formula  symmetry  case  functional  remark  result
rhombohedral Pd8ON15  R-3  close pair  DFT (LDA)  doubtful: it includes the strain energy of another functional's geometry  E_int of the pair (< 0 for attraction) 0.455 eV
cubic Cu6SnO8 (copper tin oxide)  Fm-3m  neutral Sn on the Cu site (Sn_{Cu}), 30-atom cell  DFT-PBEsol  -  mean density of states in a window of roughly ±0.4 eV centred on EF 0.435 states/eV per atom
(001)-oriented orthorhombic ScAsSe surface  Pnma  4.5 Å film  TASK  -  VBM depth below vacuum 5.4 eV
Mg4Sn3Ge3O16  P3m1  neutral Mg vacancy (site 1 of 4), 26-atom cell  rMGGAC  -  total spin magnetic moment of the cell 2 μ_B; maximum local spin moment 0.496 μ_B